First-principles data

LDA predicts that Ni5AsSe2 (Fmmm) has a density of states within about 0.4 eV of the Fermi level of 0.771 states/eV per atom. r²SCAN gives Fe13Ge3 (Pm-3m) a density of states within about 0.4 eV of the Fermi level of 0.637 states/eV per atom, a spin polarisation near the Fermi level of -44.73 % and a largest spin moment on one atom of 2.882 μB. r²SCAN gives Sb substituting for S (5-fold site) in BaLaAgS3 (Cmcm) (1 in 18) a lattice constant a of 4.283 Å, a lattice constant b of 13.84 Å, a lattice constant c of 10.85 Å, a mean distance from the doped site to its nearest neighbour of 2.731 Å and a change in volume per atom of 1.329 %. r²SCAN gives SrPdIn4(100) (P21/m) (thickness t = 4.4 Å) a work function of 3.66 eV. r²SCAN predicts that a substitutional Sn impurity at the As site (Sn(As)) in PdAsO4 (I41md) (1/6 substitution) has a lattice constant a of 6.512 Å, a lattice constant c of 6.014 Å, a mean distance from the doped site to its 6 nearest neighbours of 2.046 Å and a change in volume per atom of 0.906 %. r²SCAN predicts that a substitutional Ga impurity at the Pb site (Ga(Pb)) (site 1 of 3) in SrPb3Ti4O12 (Amm2) (1/6 substitution) has a lattice constant a of 7.659 Å, a lattice constant b of 7.632 Å, a lattice constant c of 8.986 Å, a mean distance from the doped site to its 4 nearest neighbours of 2.024 Å and a change in volume per atom of 1.949 %. MS-PBEl predicts that a neutral native C interstitial (C(i)) in MgSc2CSb (P4/mmm) (30-atom host supercell) has a density of states within about 0.4 eV of the Fermi level of 0.350 states/eV per atom. HSE06 predicts that the (11-20) surface of Mg3Ga (P-6m2) (4.8 Å film) has a density of states within about 0.2 eV of the Fermi level of 0.341 states/eV per atom. BLYP predicts that the (110) surface of TiTaNbIr (F-43m) (11.2 Å film) (remark: doubtful: it includes the strain energy of another functional's geometry) has a surface energy of 1.72 J/m2. SOGGA predicts that a substitutional O impurity at the N site (O(N)) (next to 4 Hf and 2 Zr) in Hf3ZrN2 (C2/m) (1/12 substitution) (remark: doubtful: it includes the strain energy of another functional's geometry) has a substitution energy of -1.35 eV. PBE0-1/3 predicts that the neutral F vacancy (V(F)) (site 5 of 6) in BaRh2F12 (P-1) (30-atom host supercell) has a computed gap between filled and empty levels of 2.711 eV, a net spin moment of the cell of 7 μB and a largest spin moment on one atom of 1.184 μB. r²SCAN predicts that a substitutional C impurity at the N site (C(N)) (site 2 of 4) in TaNb4V2N7 (P-6m2) (with 14.3% carbon) has a lattice constant a of 2.912 Å, a lattice constant c of 19.66 Å, a mean distance from the doped site to its 6 nearest neighbours of 2.210 Å and a change in volume per atom of 0.796 %. r²SCAN predicts that the neutral P vacancy (V(P)) in Na2Li2SrP2 (R-3m) (49-atom host supercell) has a mean outward shift of the defect site's first shell of neighbours of 0.124 Å and a largest shift of a host atom of 0.139 Å. MACE-MPA-0 (machine-learned potential) predicts that GaAlGe(110) (F-43m) (thickness t = 4.4 Å) has a surface energy of 0.52 J/m2. WC gives Pd4Cu5 (I4/mmm) a volume of 12.9 Å³/atom. sX-LDA gives NaCaP(110) (F-43m) (thickness t = 19.0 Å) an ionization energy of 4.17 eV.